SOGGA predicts that Ba₂Zn₂Al in C2/m has an atomic volume of 28.2 Å³ per atom. HSE predicts that Sc₃Co₂Pd in P4/mmm has an atomic volume of 16.9 Å³ per atom. GGA-PBEsol predicts that Ba₂SrCaTa₂O₉ in P3̄m1 has an atomic volume of 14.3 Å³ per atom. r²SCAN predicts that InPS3Se in P1 (-1.5% uniaxial strain along [001]) has an atomic volume of 25.8 Å³ per atom. PET-MAD-S 1.6 (machine-learned potential) gives Sn₂Pb₃Si₃ in Cmm2 (+0.5% equibiaxial strain in (001)) an atomic volume of 31.2 Å³ per atom. GFN1-xTB (tight binding) gives InAl2PAs2 in P3m1 (+1% uniaxial strain along [0001]) an atomic volume of 23.2 Å³ per atom. HSE predicts that Cs₂SrCl₄ in I4/mmm has an atomic volume of 40.1 Å³ per atom. GAM predicts that AuCdGaTe₃ in Cm has an atomic volume of 35.1 Å³ per atom. vdW-DF3-opt2 predicts that Ti₄CoCuAl₄ in Amm2 has an atomic volume of 14.6 Å³ per atom. SCAN0 predicts that Al₂PSb in P3m1 has an atomic volume of 24.3 Å³ per atom. LDA gives GaB3As3Sb in P3m1 an atomic volume of 16.4 Å³ per atom. GGA-PBEsol predicts that Si₅C in P6̄m2 has an atomic volume of 16.5 Å³ per atom. MACE-MPA-0 (machine-learned potential) gives NaScTe2 in P63/mmc an atomic volume of 29.9 Å³ per atom. N12 gives CaAc2O4 in I4/mmm an atomic volume of 16.6 Å³ per atom. PET-OMAD-S (machine-learned potential) gives Ru2PtNi in Pmmm an atomic volume of 13.1 Å³ per atom. mBEEF gives NbPdSi in P6₃/mmc an atomic volume of 14.9 Å³ per atom.